Simulation summary

| Compound | Space group | Functional | Formation enthalpy [eV per atom] |
|---|---|---|---|
| WMo | R-3m | RPBE | 0.40 |